Simulation summary

PBE run on tetragonal CePt2Al2 (#129) finished: calculated band gap = 0.0 eV
r²SCAN run on tetragonal rubidium aluminate (RbAlO2) (#122) finished: net magnetic moment = 0.0 μB per atom
r²SCAN run on tetragonal Ba2LuO3Br (#129) finished: formation energy = -3.2 eV per atom
r2SCAN+rVV10 run on LiCu3TiS4 (Fmm2) finished: formation energy = -0.9 eV per atom